Compound; Functional; Remark; Thermochemical threshold E_th(0 K) [eV]
the gas-phase dissociative ionization e⁻ + AlH(OiPr) → Al(OiPr)⁺ + H + 2 e⁻; r2SCAN-D4//ωB97X-D3(BJ); not checked against measurements; 9.97
Cl⁻ formation from gaseous TaCl2 by electron-induced ion-pair dissociation, leaving TaCl⁺; B2GP-PLYP-D3(BJ)//ωB97X-D3(BJ); "not checked against measurements; a ground state's spin is unsure"; 9.06
dissociative ionization of gaseous COBr into CBr + O⁺ + 2 e⁻ by electron impact; PBE0-D3(BJ)//ωB97X-D3(BJ); not checked against measurements; 21.40
the gas-phase dissociative ionization e⁻ + Ge(allyl)2 → Ge(allyl)⁺ + allyl + 2 e⁻; B2GP-PLYP-D3(BJ)//ωB97X-D3(BJ); not checked against measurements; 8.67
gas-phase ion-pair formation e⁻ + Si(NMe2)(OMe)3 → Si(NMe2)(OMe)2⁺ + OCH3⁻ + e⁻; PBE0-D3(BJ)//ωB97X-D3(BJ); not checked against measurements; 9.28
gas-phase dissociative ionization e⁻ + MoCpCl(CO) → MoCl(CO)⁺ + Cp + 2 e⁻; r2SCAN-D4//ωB97X-D3(BJ); not checked against measurements; 11.84
gas-phase ion-pair formation e⁻ + SiCl(OMe)2 → SiCl(OMe)⁻ + OCH3⁺ (rearranged) + e⁻; ωB97M-V//ωB97X-D3(BJ); not checked against measurements; 9.50
the gas-phase dissociative ionization e⁻ + WBr4 → WBr3⁺ + Br + 2 e⁻; B2GP-PLYP-D3(BJ)//ωB97X-D3(BJ); "not checked against measurements; a ground state's spin is unsure"; 11.28
the gas-phase dissociative ionization e⁻ + RhF(CO)3 → Rh(CO)3 + F⁺ + 2 e⁻; r2SCAN-D4//ωB97X-D3(BJ); not checked against measurements; 21.84
gas-phase dissociative electron attachment e⁻ + MoCp(NO) → MoCp + NO⁻; B2GP-PLYP-D3(BJ)//ωB97X-D3(BJ); "not checked against measurements; a ground state's spin is unsure"; 3.19
Cl⁻ formation from gaseous TaCl2Br2 by electron-induced ion-pair dissociation, leaving TaClBr2⁺; B2GP-PLYP-D3(BJ)//ωB97X-D3(BJ); not checked against measurements; 8.24
the gas-phase dissociative ionization e⁻ + P(NH2)2 → P(NH2) + NH2⁺ + 2 e⁻; B2GP-PLYP-D3(BJ)//ωB97X-D3(BJ); "not checked against measurements; a ground state's spin is unsure"; 14.33
reaction SiH3(NH2)(g) + e⁻ → SiH2(NH2)⁺(g) + H(g) + 2e⁻; PBE0-D3(BJ)//ωB97X-D3(BJ); not checked against measurements; 10.43
gas-phase dissociative electron attachment e⁻ + AsCl2(OtBu) → AsCl2⁻ + OtBu; r2SCAN-D4//ωB97X-D3(BJ); "not checked against measurements; a ground state's spin is unsure"; 1.33
gas-phase dissociative electron attachment e⁻ + AsH(iPr) → As(iPr) + H⁻; r2SCAN-D4//ωB97X-D3(BJ); not checked against measurements; 2.23
the gas-phase ion-pair formation e⁻ + Ru(allyl)(CO)2 → Ru(CO)2⁺ + allyl⁻ + e⁻; B2GP-PLYP-D3(BJ)//ωB97X-D3(BJ); not checked against measurements; 10.45